Calculated properties

Cs2PtSn intermetallic [Cmcm] by r2SCAN → net magnetic moment 0.00 μB/atom
Hf2ZrO6 (hafnium zirconium oxide) [P42/nmc] by DD-r2SCANH with spin-orbit coupling → excess of the least direct gap over the band gap by DD-r2SCANH 0.00 eV
MgZrN2 [R-3m] by diffusion Monte Carlo on cohesion (with LDA's fixed nodes) → cohesive energy by diffusion Monte Carlo 5.92 eV per atom
Li4(PO4)F [I-4] by r2SCAN → volume 9.6 Å³/atom
lithium cobalt arsenate [Cmcm] by r2SCAN+U → formation energy -1.71 eV/atom
NiMn2Fe2Se5 (nickel manganese iron selenide) [C2] by r2SCAN → largest atomic moment 4.14 μB, magnetisation 0.00 T, size of the spin polarisation at Fermi level 100 %, lead of parallel spins over the best other order -97 meV per magnetic atom
CaRuP (calcium ruthenium phosphide) [P4/nmm] by r2SCAN → energy above competing phases 56 meV/atom
cesium tin iodide [R-3c] by r2SCAN+rVV10 → net magnetic moment 0.00 μB/atom
Ti5SnS4 (titanium tin sulfide) [P-6m2] by PBE → density 5.08 g/cm³, energy above competing phases 20 meV/atom, cohesive energy 5.43 eV/atom, states at Fermi level 0.40 per eV per atom
LiAgPdI6 (lithium silver palladium iodide) [P312] by HSE06 → calculated band gap 0.68 eV
Cr5Ga [C2/m] by HSE06+D3 → calculated least direct gap 0.72 eV, density 6.77 g/cm³
Mn3Pd3Ge2 [P-62m] by r2SCAN → net magnetic moment 1.50 μB/atom
rhombohedral cesium germanium trichloride [R3m] by DD-RSH-CAM with spin-orbit coupling → calculated excess of the least direct gap over the band gap by DD-RSH-CAM 0.00 eV
indium monofluoride [P4/nmm] by r2SCAN+U → formation energy -1.81 eV/atom
CaTcO3 (calcium technetium oxide) [Pm-3m] by r2SCAN → density 5.14 g/cm³, energy above competing phases 120 meV/atom, cohesive energy 5.69 eV/atom
GdPdAgIn intermetallic [F-43m] by r2SCAN → density 9.84 g/cm³, energy above competing phases 76 meV/atom, cohesive energy 3.92 eV/atom, states at Fermi level 0.56 per eV per atom
KCuMnSe2 [Cccm] by PBE → density 4.56 g/cm³, energy above competing phases -18 meV/atom, cohesive energy 3.40 eV/atom
cobalt trifluoride [C2/c] by HSE06 → calculated least direct gap 4.13 eV, density 3.70 g/cm³; vs observed: CoF3 (phase not stated): density 3.88 g/cm³ (hexagonal crystals)
Sr3Si2O7 [I4/mmm] by PBE → bulk modulus 146 GPa
Sr2HfZrO6 (strontium hafnium zirconium oxide) [I4/m] by PBE → net magnetic moment 0.00 μB/atom
Cs2P3 (cesium phosphide) [R-3c], gap: HSE06 by the Bethe-Salpeter equation (on r2SCAN's bands) → binding energy of the lowest singlet exciton by the Bethe-Salpeter equation 0.462 eV, height of the lowest singlet exciton above the lowest triplet 616.9 meV
LaIr3B2 (lanthanum iridium boride) [P6/mmm], compare: mixture by PBE against the same mixture → energy in PBE above the mixture of its competing phases 32 meV per atom
LiTiCo2H6 (lithium titanium cobalt hydride) [Fm-3m] by r2SCAN → volume 6.5 Å³/atom
AgCoS2 (silver cobalt sulfide) [R-3m], start: r²SCAN by G₀W₀@r2SCAN → least direct gap by G0W0 from r2SCAN 1.32 eV, excess of the least direct gap over the band gap by G0W0 from r2SCAN 0.23 eV